With r2SCAN on r2SCAN+rVV10 geometries, we obtain for a Si atom (in C2H6ClSi; bonded to 2 C and Cl, and to Si of the surface) of reacted SiMe2Cl2 (split into C2H6ClSi (on Ni and Si) and Cl (on Si)) on pristine (010) facet of Pnma NiSi (smallest lattice constant b) (coverage 0.89 per nm²) (remark: the thin slab distorts; the surface is metastable, as it has a lower form; other products may be lower) a Bader charge on Si in the ground state of 1.99 e, a Bader charge of Si with the core hole (hole charge included) of 1.03 e and an increase in the adsorbate's Bader electron population with the core hole (an overestimate of the charge transfer) of 0.96.

Calculations on an O atom (neighbours In at 2.08 Å (which has 5 O), In at 2.16 Å (6 O), In at 2.19 Å (6 O); 2.93 Å from the defect) at an O vacancy holding one H (charge -1; as H on metal; the missing O was bonded to 1 In and 2 Ga; nearest metals Ga at 1.8 Å, In at 2.1 Å, Ga at 2.7 Å, In at 3.2 Å and Zn at 3.3 Å) in In-Ga-Zn oxide (amorphous, 2:1:1 metal atomic ratio) with LAK ΔSCF on r2SCAN geometries (remark: not checked against measurements; a learned potential made the glass; it may ionize in a larger cell; metals trap two of the electrons, and in HSE06 such forms are almost never as stable as charge +1; includes a lasting rearrangement of the glass; without the cell's charged background, about 0.2 eV higher per unit of positive charge) yield an O 1s binding energy relative to the average for oxygen in the defect-free film of -0.88 eV.

Calculations on the substitutional W-F pair (both on Cu sites) in Cu (space group Fm-3m) (108-site supercell, 4.59 Å apart, on lattice sites 4.37 Å apart, sharing no host neighbours) with PBEsol on rescaled r2SCAN geometries (remark: the same calculation in r2SCAN missed its lab check on indium's pairs in Cu and Ag) yield an E_bind (> 0 attractive, < 0 repulsive) of 0.071 eV.

With r²SCAN, we obtain for an O atom (bonded to 3 Hf at 1.99 to 2.23 Å; 2.2 Å from the defect's centre; 3.8 Å into the monoclinic HfO2(010) from the electrode's outer plane) at an O vacancy (1.6 Å into the monoclinic HfO2(010) from the electrode's outer plane) in a stack of monoclinic HfO2(010) between TiN(001) electrodes with 7.5 more O per nm² (remark: one small model of the interface; a lower structure may be missing) a Bader charge on O in the ground state of -1.34 e and an electron accumulation on the atom upon its core ionization, counted over bands within approx. 1 eV of the Fermi level of 0.00.